Formula, Case, Method, Remark, Result
gallium(III) nitride, "(Mn_Ga–V_Ga) defect complex, net magnetization 1 μB (q = +2), 2 μB (q = +1)", HISS, the spin is unsure; may be a broken-symmetry spin state, mass-weighted displacement ΔQ between the charge states (+2/+1) 1.97 amu^½ Å; largest displacement of an atom between the charge states (+2/+1) 0.16 Å
"Si(100)-(2×1), with one H on each dimer atom", "tetrakis(ethylmethylamido)hafnium adsorbed, 1.18 nm² cell, gas at 10 Pa", transition-state theory on optB88-vdW//r²SCAN+rVV10, not checked against measurements, "log10 of the equilibrium fractional coverage by the intact molecule, ignoring reactions (250 °C) -6.2"